DFT results

Sc2TaMn (Imm2); PET-OMat-S (machine-learned potential); isotropic shear modulus μ (Hill approximation): 51.37 GPa; E_VRH: 131.1 GPa; ν_VRH: 0.276; longitudinal wave velocity of the polycrystalline aggregate: 4.781 km s⁻¹; transverse wave speed cT in a polycrystalline solid: 2.661 km s⁻¹; Debye temperature from elastic constants: 332.7 K
Co4Al3Ge (Pmmm); WC; electronic density of states near the Fermi level (within about 0.2 eV): 0.544 states/eV per atom; spin polarization near the Fermi level: 46.80 %; largest on-site spin moment: 0.443 μ_B